DFT results

- SiO2 (amorphous), one H2 molecule, at the bottleneck of one simulation cell, within a ring of 7 Si and 7 O, centered 2.27 Å from the nearest atom of the unperturbed glass, shortest contact H···O 2.11 Å: r2SCAN+rVV10 (remark: a learned potential made the glass) jump length across the barrier 4.3 Å, max net atomic shift over the hop (glass atoms only) 0.1 Å, hopping barrier for that one jump from its shallower minimum, using coarser settings 0.37 eV, E_m of that single hop from its lower-energy site (coarser settings) 0.45 eV
- borophosphosilicate glass with a 3:2:14 molar ratio of boron to phosphorus to silicon (model composition Si28B6P4O75), one triplet O2 molecule, at one cell's bottleneck, in a ring of 9 Si, 2 B and 11 O atoms, centred 2.05 Å from the nearest atom of the undisturbed glass, closest contact O to B 2.48 Å: r2SCAN+rVV10 (remark: the glass is a bond-switching model; the search can miss sites where the gas takes an electron or reacts) jump length across the barrier 4.2 Å, max net atomic shift over the hop (glass atoms only) 0.6 Å, hopping barrier for that one jump from its shallower minimum, using coarser settings 0.34 eV, E_m of that single hop from its lower-energy site (coarser settings) 0.69 eV
- F-doped silicon oxide (SiOF) with 7 at.% F (amorphous Si36F8O68 model), one Xe atom, bottleneck in one glass cell, ring composition 11 Si + 11 O, center-to-nearest-atom distance 1.55 Å in the unperturbed host, shortest contact r(Xe···F) = 2.80 Å: r2SCAN+rVV10 (remark: the glass is a bond-switching model) jump length across the barrier 2.6 Å, max net atomic shift over the hop (glass atoms only) 1.7 Å, hopping barrier for that one jump from its shallower minimum, using coarser settings 0.31 eV, E_m of that single hop from its lower-energy site (coarser settings) 0.53 eV
- hydrogenated amorphous carbon (a-C:H) with 36% H (modelled as C96H54), one H2O molecule, at one cell's bottleneck, in a ring of 17 C atoms, centred 1.56 Å from the nearest atom of the undisturbed glass, closest contact O to H 1.92 Å: r2SCAN+rVV10 (remark: the glass is a bond-switching model; for the intact gas, which may also react with the glass) jump length across the barrier 4.5 Å, max net atomic shift over the hop (glass atoms only) 0.4 Å, hopping barrier for that one jump from its shallower minimum, using coarser settings 0.99 eV, E_m of that single hop from its lower-energy site (coarser settings) 1.23 eV
- porous organosilicate glass (SiCOH) with two methyl groups to three Si (modelled as Si27C18O45H54), one CH4 molecule, at one cell's bottleneck, centred 3.16 Å from the nearest atom of the undisturbed glass, closest contact H to H 2.90 Å: r2SCAN+rVV10 (remark: the glass is a bond-switching model) jump length across the barrier 3.7 Å, max net atomic shift over the hop (glass atoms only) 0.1 Å, hopping barrier for that one jump from its shallower minimum, using coarser settings 0.03 eV, E_m of that single hop from its lower-energy site (coarser settings) 0.05 eV
- organosilicate glass (SiCOH) with CH2 as a quarter of its bridges (modelled as Si32C16O48H32), one CO2 molecule, at one cell's bottleneck, in a ring of 8 Si and 8 O atoms, centred 2.13 Å from the nearest atom of the undisturbed glass, closest contact O to H 2.10 Å: r2SCAN+rVV10 (remark: the glass is a bond-switching model) jump length across the barrier 3.5 Å, max net atomic shift over the hop (glass atoms only) 0.6 Å, hopping barrier for that one jump from its shallower minimum, using coarser settings 0.20 eV, E_m of that single hop from its lower-energy site (coarser settings) 0.48 eV
- amorphous hydrogenated silicon carbonitride (a-SiCN:H) containing 21 at.% hydrogen (Si46N32C26H28 model), one CO molecule, at the diffusion bottleneck of one supercell, ring containing 11 Si, 7 C and 4 N, centred 1.87 Å from the nearest atom of the undistorted network, closest approach O···H 2.07 Å: r2SCAN+rVV10 (remark: the glass is a bond-switching model; for the intact gas, which may also react with the glass) jump length across the barrier 6.1 Å, max net atomic shift over the hop (glass atoms only) 0.1 Å, hopping barrier for that one jump from its shallower minimum, using coarser settings 0.53 eV, E_m of that single hop from its lower-energy site (coarser settings) 0.67 eV
- hydrogenated amorphous silicon nitride (SiN:H) with 20% H (modelled as Si44N62H26), one Xe atom, at one cell's bottleneck, in a ring of 7 Si and 7 N atoms, centred 1.71 Å from the nearest atom of the undisturbed glass, closest contact Xe to H 2.51 Å: r2SCAN+rVV10 (remark: the glass is a bond-switching model; bonds of the glass change) jump length across the barrier 6.0 Å, max net atomic shift over the hop (glass atoms only) 1.3 Å, hopping barrier for that one jump from its shallower minimum, using coarser settings 2.52 eV, E_m of that single hop from its lower-energy site (coarser settings) 3.09 eV